Calculated properties

| Formula | Space group | Theory | Remark | Photon energy hν at the 1 per micron onset of direct absorption [eV] | Theoretical excess of the optical onset over the energy gap [eV] | Photon energy hν at the 10 per micron onset of direct absorption [eV] | Absorption coefficient at 589 nm from direct transitions [per μm] | Ideal PCE at 0.5 μm absorber thickness (direct transitions only) [%] |
|---|---|---|---|---|---|---|---|---|
| C$_{3}$H$_{9}$B$_{3}$Cl$_{9}$N$_{3}$Si$_{3}$ | R3c, no. 161 | r²SCAN+rVV10 shifted to the HSE06 gap | - | 6.55 | 0.23 | 6.61 | 0.00 | 0.0 |
| C$_{20}$H$_{14}$O$_{2}$S$_{2}$ | C2/c, no. 15 | r²SCAN+rVV10 shifted to the HSE06 gap | - | 3.00 | 0.03 | 3.00 | 0.00 | 4.1 |
| C6H4ClN3O4 | P21 | r²SCAN+rVV10 shifted to the HSE06 gap | - | 3.05 | 0.07 | 3.06 | 0.00 | 3.7 |
| Cs$_{2}$SnO$_{12}$H$_{6}$ (cesium hexahydroperoxostannate) | P-3, no. 147 | r²SCAN+rVV10 shifted to the HSE06 gap | - | 5.42 | 0.52 | 5.57 | 0.00 | 0.0 |
| hexagonal gallium(III) sulfide | - | r²SCAN shifted to the HSE06 gap | - | 3.16 | 0.23 | 4.10 | 0.00 | 3.6 |
| C$_{8}$H$_{16}$N$_{2}$S$_{4}$ | P2$_{1}$/c, no. 14 | r²SCAN+rVV10 shifted to the HSE06 gap | - | 4.35 | 0.08 | 4.51 | 0.00 | 0.0 |
| Cs$_{2}$UOCl$_{5}$ | I4mm, no. 107 | r²SCAN+U shifted to the HSE06 gap | - | 4.48 | 0.77 | 5.45 | 0.00 | 0.1 |
| MgCN$_{2}$ (magnesium cyanamide) | P6$_{3}$/mmc, no. 194 | r²SCAN shifted to the HSE06 gap | - | 5.95 | 0.98 | 6.47 | 0.00 | 0.0 |
| potassium sodium mercury selenide KNaHgSe$_{2}$ | P2/c, no. 13 | r²SCAN+rVV10 shifted to the HSE06 gap | - | 2.95 | 0.34 | 3.50 | 0.00 | 4.4 |
| CsPrGeI$_{6}$ | P312, no. 149 | r²SCAN+rVV10 shifted to the HSE06 gap | 4f levels left out | 3.48 | 0.01 | 3.55 | 0.00 | 1.3 |
| Rb$_{2}$VCl$_{4}$F | P4/mmm, no. 123 | r²SCAN+U+rVV10 shifted to the HSE06 gap | - | 4.29 | 1.07 | 4.73 | 0.00 | 0.0 |
| C$_{10}$H$_{13}$BiCl$_{2}$O$_{2}$ | P-1, no. 2 | r²SCAN shifted to the HSE06 gap + SOC | - | 4.00 | 0.08 | 4.24 | 0.00 | 0.0 |
| sodium barium lanthanum bromide NaBaLaBr$_{6}$ | P-31c, no. 163 | r²SCAN+rVV10 shifted to the HSE06 gap | - | 5.72 | 0.10 | 5.81 | 0.00 | 0.0 |
| rubidium potassium mercury fluoride Rb$_{2}$KHg$_{2}$F$_{7}$ | I4/mmm, no. 139 | r²SCAN shifted to the HSE06 gap | - | 4.80 | 1.78 | 5.17 | 0.00 | 0.0 |
| KYb(SO$_{4}$)$_{2}$ | P-1, no. 2 | r²SCAN shifted to the HSE06 gap | - | 4.07 | 0.03 | 4.29 | 0.00 | 0.0 |
| barium manganese oxide BaMn$_{2}$O$_{4}$ | P2$_{1}$/m, no. 11 | r²SCAN+U shifted to the HSE06 gap | - | 3.78 | 0.73 | 4.87 | 0.00 | 1.2 |